First-principles data

When C4 Mo1 W3 (P-6m2, hexagonal) is calculated with HSE06 (remark: doubtful: it includes the strain energy of another functional's geometry), the ΔE_f is -0.20 eV/atom.
When CdHfZn4 (P6/mmm) is calculated with PET-OMAD-S (machine-learned potential), the lowest optical phonon frequency at Γ (imaginary shown as negative) is 85.27 cm^-1.
We ran TPSS on Ag1 Br6 Cs2 Y1 (Fm-3m, cubic) (remark: doubtful: it includes the strain energy of another functional's geometry) and found that its ΔE_f is -1.68 eV/atom.
We ran LDA on TiTa3Si2 (Fmm2) (remark: doubtful: it includes the strain energy of another functional's geometry) and found that its ΔE_f is -0.63 eV/atom.
When CaMg4Ge3 (P4/mmm) is calculated with MS1, the volume per atom is 22.0 Å3/atom.
When Au1 Cu1 Ge1 Hg1 S4 (I-4, tetragonal) is calculated with PBEsol (remark: without LO-TO splitting), the ω_max(Γ) is 349 cm^-1.
We ran r²SCAN on CsRb2BiF6 (R3) (+1% biaxial strain in the (0001) plane, other dimensions held) and found that its mean nearest-neighbour distance is 2.443 Å, its minimum first-shell coordination distance d_min of F is 2.206 Å and its maximum distance from F to its first-shell neighbors is 2.343 Å.
When Br2 Cl4 Cs1 Li1 Sn1 (C2, monoclinic) is calculated with r²SCAN+D3(BJ), the ΔE_f is -1.63 eV/atom.
We ran r²SCAN+SOC on Sn2F3Cl (Cmcm) and found that its m_h* (harmonic average over directions) is 1.008 m0.
We ran r²SCAN on Au2 S3 Sn1 Te1 Zn1 (Cm, monoclinic) and found that its lowest optical phonon frequency at Γ (imaginary shown as negative) is -28.75 cm^-1.
When Cu1 Ga1 Ir1 Pd1 (F-43m, cubic) (+1% biaxial strain parallel to (001)) is calculated with PBEsol, the density of states N(E) averaged over approximately E_F ± 0.2 eV is 0.352 states/eV per atom, the mean carrier speed at the Fermi energy is 5.643 10⁵ m/s, the ΔE vs. the undeformed cell is 1.458 meV atom⁻¹ and the avg. in-plane stress (+ = tension) is 1.857 GPa.
When Ag1 Fr2 I6 Lu1 (Fm-3m, cubic) is calculated with r²SCAN+SOC, the m_h* (harmonic average over directions) is 0.546 m0.
We ran PBEsol on Lu1 O1 P1 Zn1 (R-3m, rhombohedral) (ε_[1-100] = -1.6%, uniaxial) (remark: doubtful) and found that its low-frequency dielectric constant is 18.6.
When Cs1 Rb3 Se2 (P-4m2, tetragonal) is calculated with SevenNet-l3i5 (machine-learned potential), the G_H is 5.40 GPa, the aggregate Young's modulus Y (VRH) is 14.23 GPa, the C11 is 19.91 GPa, the C12 is 11.28 GPa, the C13 is 7.80 GPa and the C33 is 23.37 GPa.
When GaB4P4Sb (Imm2) is calculated with PET-MAD-S 1.6 (machine-learned potential), the lowest optical phonon frequency at Γ (imaginary shown as negative) is 105.8 cm^-1.
We ran HSE06 on Ge1 In1 Sb1 Te4 (R3m, rhombohedral) (+2% biaxial strain parallel to (0001)) and found that its calculated energy gap is 0.51 eV.